Computed values

1. AgCu2Al (Imm2), -2.4% uniaxial strain along [001]: PBEsol (remark: doubtful) strain energy 1.858 meV per atom
2. Mg4SiGe (R-3m, no. 166), +0.8% biaxial strain in the (0001) plane: PET-MAD-S 1.6 (machine-learned potential) strain energy 1.127 meV per atom, average in-plane stress (tensile positive) 1.043 GPa
3. InGa3Te4 (P3m1, no. 156), -1% biaxial strain in the (0001) plane: LDA strain energy 1.619 meV per atom, average in-plane stress (tensile positive) -0.891 GPa
4. RuNiSi2 (P21, no. 4), +0.8% biaxial strain in the (100) plane: PBE strain energy 1.636 meV per atom, average in-plane stress (tensile positive) 2.632 GPa
5. Ti3CN2 (P21/m, no. 11), -1% biaxial strain in the (001) plane: PET-OMat-S (machine-learned potential) strain energy 3.323 meV per atom, average in-plane stress (tensile positive) -5.506 GPa
6. SrCaFe2O6 (P4/mmm, no. 123), +3% biaxial strain in the (100) plane, other dimensions held: SevenNet-l3i5 (machine-learned potential) strain energy 17.54 meV per atom, average in-plane stress (tensile positive) 7.692 GPa
7. B2NP (R3m), +1% biaxial strain in the (0001) plane: GFN1-xTB (tight binding) strain energy 2.531 meV per atom, average in-plane stress (tensile positive) 4.469 GPa
8. BaSrHf2O6 (P4/mmm, no. 123), -0.5% biaxial strain in the (001) plane: PBEsol strain energy 1.023 meV per atom, average in-plane stress (tensile positive) -2.057 GPa
9. YScTa2O8 (C2, no. 5), +2.25% shear strain between [100] and [010]: MACE-MPA-0 (machine-learned potential) strain energy 0.514 meV per atom, σ_shear 0.616 GPa
10. GeSi2O6 (C222, no. 21), +0.8% uniaxial strain along [100]: PBE strain energy 0.305 meV per atom, axial stress under uniaxial loading (tensile positive) 0.967 GPa
11. Hg4Te3Se (P-43m, no. 215), +1.6% uniaxial strain along [110], other dimensions held: PET-OMAD-S (machine-learned potential) strain energy 1.608 meV per atom, axial stress under uniaxial loading (tensile positive) 0.983 GPa
12. cubic CsO4Cl, +1.6% biaxial strain in the (001) plane: PET-MAD-S 1.6 (machine-learned potential) strain energy 1.178 meV per atom, average in-plane stress (tensile positive) 0.546 GPa
13. YNbN2S (P-6m2, no. 187), +0.5% uniaxial strain along [0001]: PBE strain energy 0.170 meV per atom, axial stress under uniaxial loading (tensile positive) 0.843 GPa
14. PdNiIn3 (P3m1, no. 156), +1.5% uniaxial strain along [0001]: PET-OMAD-S (machine-learned potential) strain energy 1.955 meV per atom, axial stress under uniaxial loading (tensile positive) 2.186 GPa
15. alpha-zirconium monosilicide, -2.4% biaxial strain in the (001) plane: PET-MAD-S 1.6 (machine-learned potential) strain energy 19.34 meV per atom, average in-plane stress (tensile positive) -7.676 GPa
16. Ba2TiMnSb4 (I-4m2, no. 119), +2.25% shear strain between [110] and [001]: MACE-MPA-0 (machine-learned potential) strain energy -0.065 meV per atom, σ_shear 0.436 GPa
17. niobium phosphide (I41md, no. 109), +1% biaxial strain in the (001) plane: MACE-MPA-0 (machine-learned potential) strain energy 3.751 meV per atom, average in-plane stress (tensile positive) 3.791 GPa
18. rhombohedral antimony, +1.5% biaxial strain in the (0001) plane: PET-MAD-S 1.6 (machine-learned potential) strain energy 3.329 meV per atom, average in-plane stress (tensile positive) 1.129 GPa
19. GeSi7 (Amm2, no. 38), +1% biaxial strain in the (100) plane, other dimensions held: Tersoff (force field) strain energy 2.850 meV per atom, average in-plane stress (tensile positive) 2.199 GPa
20. α-quartz silica (P3221, no. 154), +1% biaxial strain in the (0001) plane: PET-OMAD-S (machine-learned potential) strain energy 0.680 meV per atom, average in-plane stress (tensile positive) 0.822 GPa
21. beta-silicon nitride, -0.5% biaxial strain in the (0001) plane: PET-OMat-S (machine-learned potential) strain energy 0.883 meV per atom, average in-plane stress (tensile positive) -2.681 GPa
22. Cu2WS2Se2, atomically thin sheet, -1.6% biaxial strain in its plane: SevenNet-l3i5 (machine-learned potential) strain energy 2.923 meV per atom, mean in-plane stress (σ_xx + σ_yy)/2 (negative in compression) -0.695 N/m
23. Sr2TiRuO6 (P4/mmm), -1.5% biaxial strain in the (001) plane: SevenNet-0 (machine-learned potential) strain energy 4.974 meV per atom, average in-plane stress (tensile positive) -4.439 GPa
24. Cd2Ta2O7 (Fd-3m), +1% uniaxial strain along [110]: PBEsol strain energy 0.778 meV per atom, axial stress under uniaxial loading (tensile positive) 2.217 GPa
25. MgCdZn2Te4 (Cm, no. 8), +0.75% biaxial strain in the (001) plane: PET-OMAD-S (machine-learned potential) strain energy 0.621 meV per atom, average in-plane stress (tensile positive) 0.427 GPa
26. ZnCdSe2 (P3m1, no. 156), +1.2% biaxial strain in the (0001) plane: MACE-MPA-0 (machine-learned potential) strain energy 2.097 meV per atom, average in-plane stress (tensile positive) 1.029 GPa
27. Ba3Ti2SnO9 (Cmmm, no. 65), +2.4% uniaxial strain along [100]: PBE strain energy 5.812 meV per atom, axial stress under uniaxial loading (tensile positive) 5.703 GPa
28. ScGe2SbTe5 (P3m1, no. 156), -3% biaxial strain in the (0001) plane: rev-vdW-DF2 strain energy 14.56 meV per atom, average in-plane stress (tensile positive) -2.730 GPa
29. GeSiO4 (I-4, no. 82), -1% uniaxial strain along [100]: rigid-ion Morse (force field) (remark: doubtful) strain energy 0.669 meV per atom, axial stress under uniaxial loading (tensile positive) -1.127 GPa
30. WMoS4, atomically thin sheet, +2.25% biaxial strain in its plane: LDA strain energy 15.26 meV per atom, mean in-plane stress (σ_xx + σ_yy)/2 (negative in compression) 3.805 N/m
31. hexagonal diamond (carbon), +1.6% biaxial strain in the (0001) plane, other dimensions held: LCBOP (force field) strain energy 10.88 meV per atom, average in-plane stress (tensile positive) 18.59 GPa
32. Na2LaYO4 (C2/m, no. 12), -3% uniaxial strain along [100], other dimensions held: SevenNet-l3i5 (machine-learned potential) strain energy 4.089 meV per atom, axial stress under uniaxial loading (tensile positive) -2.866 GPa